| Crystal | Space group | Case | Method | Remark | Result |
|---|---|---|---|---|---|
| ZrTaMo | Cmmm | (010) slab, 20.8 Å thick film | RPBE | - | electronic density of states near the Fermi level (within about 0.2 eV) 1.277 states/eV per atom |
| Sn3S5Se | Cm | sheet, 2 layers | PBEsol+D3(BJ) | doubtful | IP 6.12 eV |
| Ge2Si3C5 | R3m | neutral C monovacancy (site 2 of 5), vs. pure elements, 40 atoms/cell | DFT (PBEsol) | - | formation energy E_f 2.68 eV |
| MgZnO2 | R-3m | neutral Zn on the Mg site, +2.4% biaxial strain in the (0001) plane (cubic {111}), 28-atom supercell, referenced to the pure elements | PBE+D3(BJ) | doubtful: it includes the strain energy of another functional's geometry | formation energy E_f 2.92 eV |
| W3Ni | Pm-3m | (111) slab, 11.2 Å thick film | DFT (PBE) | doubtful: it includes the strain energy of another functional's geometry | surface formation energy 2.75 J/m2 |
| Al4PAs3 | Amm2 | - | hybrid DFT (HSE06) | - | calculated largest energy gap near the Fermi level 2.019 eV; calculated HOMO-LUMO energy gap ΔE_HL 2.019 eV |
| BP | R3m | C atom occupying a P lattice site, substituted fraction x = 1/25 | DFT (r2SCAN) | doubtful | net spin magnetic moment per cell 0.486 μ_B; largest atomic spin magnetic moment 0.018 μ_B |
| NbWS4 | P-6m2 | neutral S monovacancy (next to 3 Nb), vs. pure elements, 24 atoms/cell | optB86b-vdW | doubtful: it includes the strain energy of another functional's geometry | formation energy E_f 2.78 eV |
| NbMo | Cmmm | - | DFT (PBE) | - | mean atomic volume 16.8 Å^3/atom |
| Cd2ZnSe2Te | Cm | neutral Cd monovacancy (site 4 of 4), simulation box of 36 atoms | hybrid DFT (HSE06) | doubtful | net spin magnetic moment per cell 2 μ_B |
| HfReSi | P31m | neutral Hf-on-Re antisite, 27-atom cell, from the pure elements | optB88-vdW | doubtful: it includes the strain energy of another functional's geometry | formation energy E_f 1.55 eV |
| ZrTiS4 | Pc | - | DFT (PBE) | - | enthalpy of formation -1.26 eV per atom |
| GaAlAs2 | Pmn21 | - | GFN1-xTB (tight binding) | - | mean atomic volume 22.8 Å^3/atom |
| CuTi2S4 | I41/amd | Pt atom occupying a Ti lattice site, substituted fraction x = 1/8 | DFT (PBEsol) | - | substitutional energy 3.22 eV |
| LiRhAl2 | Fm-3m | Cd substituting for Al, 1 in 16 | DFT (PBEsol) | doubtful | substitutional energy 1.03 eV |
| GeSiN2O | Cm | Bi substituting for Ge, 16.7% Bi | RPBE | - | calculated largest energy gap near the Fermi level 2.286 eV; calculated HOMO-LUMO energy gap ΔE_HL 0.302 eV |